Simulation summary

Within r2SCAN+rVV10, V3WTe7Se (space group R3m) is found to have a V 3d PDOS per atom integrated over occupied states of 3.9, an occupied V 3d band centre relative to E_F of -1.84 eV, a W 5d PDOS per atom integrated over occupied states of 5.2, an occupied W 5d band centre relative to E_F of -2.41 eV, a Te 5s PDOS per atom integrated over occupied states of 1.8 and an occupied Te 5s band centre relative to E_F of -11.32 eV. K3Na2TcO6 (space group C2/m) was studied in r²SCAN, where its calculated bandgap equals 1.79 eV. Within r²SCAN, SrCo2Ga (space group P63/mmc) is found to have a cell volume per atom of 20.3 Å³ per atom. Within r2SCAN+rVV10, CaPO3F·2H2O (space group P-1) is found to have an elastic tensor component C24 of 1.5 GPa, an elastic tensor component C25 of 3.9 GPa, an elastic tensor component C26 of 13.1 GPa, an elastic tensor component C34 of -3.9 GPa, an elastic tensor component C35 of 1.6 GPa and an elastic tensor component C36 of -2.1 GPa. Within r²SCAN, RhPdCuIn (space group F-43m) is found to have a perceptual lightness L* of 79, a colour parameter a* of -1, a CIELAB b* (+ yellow, − blue) of 4 and a CIELAB chroma of 4. Within r2SCAN+rVV10, UH12C8O6 (space group P-1) is found to have a mean Bader effective charge Q_B of U of 3.09 e, a mean Bader effective charge Q_B of H of 0.02 e, a mean Bader effective charge Q_B of C of 0.43 e and a mean Bader effective charge Q_B of O of -1.13 e. Within r²SCAN, Tc3P (space group I-42m) is found to have an absorption cross section per unit volume of a small sphere in water from 400 to 700 nm of 8.8 μm²/μm³ and an absorption cross section per unit volume of a small sphere in water from 700 to 1350 nm of 2.7 μm²/μm³. Within r2SCAN+U, orthorhombic GdTiO3 is found to have an opposite-spin valence band edge below the VBM of 3.08 eV and an opposite-spin conduction band edge above the CBM of 0.56 eV. Within r²SCAN, Y2Ta4Zn3N3 (space group C2/c) is found to have a cell volume per atom of 15.0 Å³ per atom. Within r2SCAN+U, Gd5Mo2O12 (space group P1) is found to have an elastic tensor component C24 of -1.9 GPa, an elastic tensor component C25 of 0.0 GPa, an elastic tensor component C26 of -0.6 GPa, an elastic tensor component C34 of 1.0 GPa, an elastic tensor component C35 of 2.9 GPa and an elastic tensor component C36 of -1.0 GPa. Within r2SCAN+rVV10, Pb4SBr6 (space group Cm) is found to have an energy offset between the first and second valence bands of 0.16 eV. Ca3Ge2N2 (space group P21/m) was studied in r²SCAN, where its Ge 4s PDOS per atom integrated over occupied states equals 1.5, its occupied Ge 4s band centre relative to E_F equals -8.14 eV, its Ge 4p PDOS per atom integrated over occupied states equals 2.8, its occupied Ge 4p band centre relative to E_F equals -2.70 eV, its N 2p PDOS per atom integrated over occupied states equals 4.6 and its occupied N 2p band centre relative to E_F equals -2.78 eV. Within r²SCAN, Rb3Tl(SeO4)2 (space group P-3m1) is found to have an in-plane (ab) hole effective mass of 2.2 m_0 and a hole effective mass along c of 7.4 m_0. Within r²SCAN, PdAsS (space group P213) is found to have a modulus of the sulfur nuclear quadrupole coupling e²Qq/h of 12.1 MHz and a highest S NQR frequency of 6.05 MHz. Cu3AsSe4 (space group Pmn21) was studied in r²SCAN, where its principal EFG component V_zz at the As site equals 0.59 ×10²¹ V/m², its EFG asymmetry parameter η at the As site equals 0.65, its modulus of the arsenic nuclear quadrupole coupling e²Qq/h equals 4.44 MHz and its highest As NQR frequency equals 2.37 MHz. Ca5Sn3F (space group I4/mcm) was studied in r²SCAN, where its shortest Ca–F distance equals 2.35 Å, its nearest-neighbour Sn–Sn distance equals 2.92 Å and its shortest Ca–Sn distance equals 3.21 Å.